Calculations on Sr2HfTiO6 (I4/m) with GGA-PBEsol (remark: doubtful: the cell and its end members may not have kept one structure) yield a mixing energy relative to SrTiO3 and SrHfO3 in the I4/mcm structure of 8.778 meV per atom.